Calculated properties

GaTe (gallium(II) telluride), 2D slab by r2SCAN meta-GGA -> valence band maximum below the vacuum level 5.5 eV
Sb₂Te₃ (antimony tritelluride), 2D slab, -1.5% equibiaxial in-plane strain by r2SCAN meta-GGA -> valence band maximum below the vacuum level 4.8 eV
NbBiSn₂O₆, 2D slab, +1.6% equibiaxial in-plane strain by DFT (PBEsol) -> valence band maximum below the vacuum level 5.5 eV
Bi2Te3, sheet, +2% biaxial strain in its plane by PBE+D3(BJ) -> valence band maximum below the vacuum level 5.5 eV
Bi₂SeTe₂, 2D slab by PBEsol+SOC (remark: doubtful) -> valence band maximum below the vacuum level 5.7 eV
HfSe2, sheet by DFT (PBE) -> valence band maximum below the vacuum level 5.6 eV
ZrSSe, 2D slab by DFT (PBEsol) (remark: doubtful) -> valence band maximum below the vacuum level 6.6 eV
SnTiF₈, 2D slab by r2SCAN meta-GGA -> valence band maximum below the vacuum level 11.3 eV
AlBP2, sheet by DFT (PBE) -> valence band maximum below the vacuum level 5.3 eV
PbSO₄ (lead sulphate), 2D slab, in the SnSO₄ lattice by HSE06@PBE -> valence band maximum below the vacuum level 9.2 eV
Pb₂SSe, 2D slab by HSE06 hybrid DFT -> valence band maximum below the vacuum level 4.5 eV
BiScTe3, sheet by DFT-LDA -> valence band maximum below the vacuum level 4.7 eV
Bi₂AsSb₃Se₄Te₅, 2D slab by r2SCAN+D4 (remark: doubtful) -> valence band maximum below the vacuum level 5.1 eV
PtS2, sheet by DFT (PBE) -> valence band maximum below the vacuum level 6.4 eV
WMoO6, sheet, -0.8% biaxial strain in its plane by HSE06@PBE (remark: doubtful) -> valence band maximum below the vacuum level 9.2 eV
FePS₄, 2D slab by DFT-LDA -> valence band maximum below the vacuum level 5.5 eV
W₃SnSe₆Te₂, 2D slab by DFT-LDA (remark: doubtful) -> valence band maximum below the vacuum level 4.7 eV
Bi2GaSbTe6, sheet by PW91 -> valence band maximum below the vacuum level 5.2 eV
WMoO4, sheet by HSE06@PBE -> valence band maximum below the vacuum level 6.8 eV
HfZrS4, sheet, +3% uniaxial strain in its plane, at right angles to a shortest lattice vector, other dimensions held by PBE+SOC -> valence band maximum below the vacuum level 6.4 eV
HfSTe, 2D slab, +1% equibiaxial in-plane strain by DFT (PBE) -> valence band maximum below the vacuum level 4.6 eV
MoSSe, 2D slab by HSEsol (remark: doubtful) -> valence band maximum below the vacuum level 5.8 eV
WMoSe4, sheet by HSEsol (remark: doubtful: the step to a band edge, which was taken from another method's bands, may not hold here) -> valence band maximum below the vacuum level 5.4 eV
BiSbS₃, 2D slab by DFT-LDA (remark: doubtful) -> valence band maximum below the vacuum level 6.0 eV